Simulation summary

Crystal; Symmetry; Theory; Result
copper manganese antimonide; F-43m; r2SCAN meta-GGA; "free-carrier plasma frequency 1.59 eV; Fermi velocity vF (rms) 4.54 ×10⁵ m/s; ρ0λ product 94.1 ×10⁻¹⁶ Ω m²"
Ca6Mn8O23Sr2; Pmm2; r2SCAN+U; "free-carrier plasma frequency 2.04 eV; Fermi velocity vF (rms) 4.91 ×10⁵ m/s; ρ0λ product 63.6 ×10⁻¹⁶ Ω m²; minimum plasma energy ħω_p 1.02 eV; maximum plasma energy ħω_p 3.22 eV; product of resistivity and electron mean free path along the most favourable axis 27.5 ×10⁻¹⁶ Ω m²"
Zr4Sb3; I-43d; r2SCAN meta-GGA; "free-carrier plasma frequency 2.54 eV; Fermi velocity vF (rms) 2.85 ×10⁵ m/s; ρ0λ product 22.9 ×10⁻¹⁶ Ω m²"
Ca2IrNi2; C2/c; r2SCAN meta-GGA; "free-carrier plasma frequency 2.59 eV; Fermi velocity vF (rms) 2.83 ×10⁵ m/s; ρ0λ product 22.7 ×10⁻¹⁶ Ω m²; minimum plasma energy ħω_p 2.18 eV; maximum plasma energy ħω_p 3.13 eV; product of resistivity and electron mean free path along the most favourable axis 16.7 ×10⁻¹⁶ Ω m²"
Cu2Ga7Sr3; R-3m; r2SCAN meta-GGA; "free-carrier plasma frequency 5.03 eV; Fermi velocity vF (rms) 7.12 ×10⁵ m/s; ρ0λ product 14.8 ×10⁻¹⁶ Ω m²; minimum plasma energy ħω_p 4.35 eV; maximum plasma energy ħω_p 5.33 eV; product of resistivity and electron mean free path along the most favourable axis 13.4 ×10⁻¹⁶ Ω m²"
Cu4ScZn; F-43m; r2SCAN meta-GGA; "free-carrier plasma frequency 4.72 eV; Fermi velocity vF (rms) 4.93 ×10⁵ m/s; ρ0λ product 11.3 ×10⁻¹⁶ Ω m²"
AlGa5Sc6; Immm; r2SCAN meta-GGA; "free-carrier plasma frequency 3.52 eV; Fermi velocity vF (rms) 4.77 ×10⁵ m/s; ρ0λ product 21.8 ×10⁻¹⁶ Ω m²; minimum plasma energy ħω_p 3.37 eV; maximum plasma energy ħω_p 3.60 eV; product of resistivity and electron mean free path along the most favourable axis 21.2 ×10⁻¹⁶ Ω m²"
As3Ca2GePd4; P-4m2; r2SCAN meta-GGA; "free-carrier plasma frequency 4.36 eV; Fermi velocity vF (rms) 5.38 ×10⁵ m/s; ρ0λ product 14.8 ×10⁻¹⁶ Ω m²; minimum plasma energy ħω_p 4.13 eV; maximum plasma energy ħω_p 4.47 eV; product of resistivity and electron mean free path along the most favourable axis 13.7 ×10⁻¹⁶ Ω m²"
tricopper arsenide; Pm-3m; r2SCAN meta-GGA; "free-carrier plasma frequency 7.54 eV; Fermi velocity vF (rms) 10.0 ×10⁵ m/s; ρ0λ product 8.86 ×10⁻¹⁶ Ω m²"
Au4LaMgY2; R-3m; r2SCAN meta-GGA; "free-carrier plasma frequency 3.47 eV; Fermi velocity vF (rms) 4.20 ×10⁵ m/s; ρ0λ product 18.4 ×10⁻¹⁶ Ω m²; minimum plasma energy ħω_p 3.34 eV; maximum plasma energy ħω_p 3.70 eV; product of resistivity and electron mean free path along the most favourable axis 16.8 ×10⁻¹⁶ Ω m²"
LaPtIn2; Cmcm; r2SCAN meta-GGA; "free-carrier plasma frequency 3.42 eV; Fermi velocity vF (rms) 3.92 ×10⁵ m/s; ρ0λ product 18.8 ×10⁻¹⁶ Ω m²; minimum plasma energy ħω_p 3.11 eV; maximum plasma energy ħω_p 3.90 eV; product of resistivity and electron mean free path along the most favourable axis 15.4 ×10⁻¹⁶ Ω m²"
Ir4MnRu; Pmmm; r2SCAN meta-GGA; "free-carrier plasma frequency 4.79 eV; Fermi velocity vF (rms) 3.65 ×10⁵ m/s; ρ0λ product 8.69 ×10⁻¹⁶ Ω m²; minimum plasma energy ħω_p 4.07 eV; maximum plasma energy ħω_p 5.79 eV; product of resistivity and electron mean free path along the most favourable axis 6.11 ×10⁻¹⁶ Ω m²"
Sc4MgPdGa2; R-3m; r2SCAN meta-GGA; "free-carrier plasma frequency 2.63 eV; Fermi velocity vF (rms) 3.57 ×10⁵ m/s; ρ0λ product 26.4 ×10⁻¹⁶ Ω m²; minimum plasma energy ħω_p 2.53 eV; maximum plasma energy ħω_p 2.82 eV; product of resistivity and electron mean free path along the most favourable axis 23.2 ×10⁻¹⁶ Ω m²"
Ti4Co2In5; P2/m; r2SCAN meta-GGA; "free-carrier plasma frequency 2.58 eV; Fermi velocity vF (rms) 3.45 ×10⁵ m/s; ρ0λ product 26.8 ×10⁻¹⁶ Ω m²; minimum plasma energy ħω_p 1.48 eV; maximum plasma energy ħω_p 3.43 eV; product of resistivity and electron mean free path along the most favourable axis 15.7 ×10⁻¹⁶ Ω m²"
FeRh6Ru; P4/mmm; r2SCAN meta-GGA; "free-carrier plasma frequency 4.67 eV; Fermi velocity vF (rms) 3.78 ×10⁵ m/s; ρ0λ product 9.36 ×10⁻¹⁶ Ω m²; minimum plasma energy ħω_p 3.98 eV; maximum plasma energy ħω_p 4.98 eV; product of resistivity and electron mean free path along the most favourable axis 8.46 ×10⁻¹⁶ Ω m²"
AgAlAu4; Cmmm; r2SCAN meta-GGA; "free-carrier plasma frequency 6.83 eV; Fermi velocity vF (rms) 10.5 ×10⁵ m/s; ρ0λ product 11.5 ×10⁻¹⁶ Ω m²; minimum plasma energy ħω_p 6.57 eV; maximum plasma energy ħω_p 6.98 eV; product of resistivity and electron mean free path along the most favourable axis 10.9 ×10⁻¹⁶ Ω m²"
diiron silicide; P-62m; r2SCAN meta-GGA; "free-carrier plasma frequency 3.01 eV; Fermi velocity vF (rms) 2.97 ×10⁵ m/s; ρ0λ product 24.0 ×10⁻¹⁶ Ω m²; minimum plasma energy ħω_p 2.90 eV; maximum plasma energy ħω_p 3.21 eV; product of resistivity and electron mean free path along the most favourable axis 17.2 ×10⁻¹⁶ Ω m²"
SrRhSi3; I4mm; r2SCAN meta-GGA; "free-carrier plasma frequency 4.27 eV; Fermi velocity vF (rms) 6.00 ×10⁵ m/s; ρ0λ product 17.5 ×10⁻¹⁶ Ω m²; minimum plasma energy ħω_p 4.08 eV; maximum plasma energy ħω_p 4.62 eV; product of resistivity and electron mean free path along the most favourable axis 15.1 ×10⁻¹⁶ Ω m²"
YZnGa3; C2; r2SCAN meta-GGA; "free-carrier plasma frequency 3.50 eV; Fermi velocity vF (rms) 6.35 ×10⁵ m/s; ρ0λ product 27.7 ×10⁻¹⁶ Ω m²; minimum plasma energy ħω_p 3.19 eV; maximum plasma energy ħω_p 3.94 eV; product of resistivity and electron mean free path along the most favourable axis 23.4 ×10⁻¹⁶ Ω m²"
Ca2C2I; P-1; r2SCAN meta-GGA; "free-carrier plasma frequency 1.87 eV; Fermi velocity vF (rms) 3.54 ×10⁵ m/s; ρ0λ product 52.3 ×10⁻¹⁶ Ω m²; minimum plasma energy ħω_p 0.81 eV; maximum plasma energy ħω_p 2.40 eV; product of resistivity and electron mean free path along the most favourable axis 29.7 ×10⁻¹⁶ Ω m²"
Au4Zn5; I4/mmm; r2SCAN meta-GGA; "free-carrier plasma frequency 8.17 eV; Fermi velocity vF (rms) 12.7 ×10⁵ m/s; ρ0λ product 9.69 ×10⁻¹⁶ Ω m²; minimum plasma energy ħω_p 8.17 eV; maximum plasma energy ħω_p 8.18 eV; product of resistivity and electron mean free path along the most favourable axis 9.62 ×10⁻¹⁶ Ω m²"
AgLa3N; Pnma; r2SCAN+rVV10; "free-carrier plasma frequency 2.32 eV; Fermi velocity vF (rms) 2.96 ×10⁵ m/s; ρ0λ product 29.6 ×10⁻¹⁶ Ω m²; minimum plasma energy ħω_p 1.77 eV; maximum plasma energy ħω_p 2.76 eV; product of resistivity and electron mean free path along the most favourable axis 22.5 ×10⁻¹⁶ Ω m²"
Ba8Pt2RhZn; P2/m; r2SCAN meta-GGA; "free-carrier plasma frequency 1.66 eV; Fermi velocity vF (rms) 3.00 ×10⁵ m/s; ρ0λ product 55.9 ×10⁻¹⁶ Ω m²; minimum plasma energy ħω_p 1.44 eV; maximum plasma energy ħω_p 1.85 eV; product of resistivity and electron mean free path along the most favourable axis 46.8 ×10⁻¹⁶ Ω m²"
Y3RhAg2In3; P-62m; r2SCAN meta-GGA; "free-carrier plasma frequency 3.53 eV; Fermi velocity vF (rms) 4.15 ×10⁵ m/s; ρ0λ product 17.5 ×10⁻¹⁶ Ω m²; minimum plasma energy ħω_p 2.72 eV; maximum plasma energy ħω_p 4.75 eV; product of resistivity and electron mean free path along the most favourable axis 9.05 ×10⁻¹⁶ Ω m²"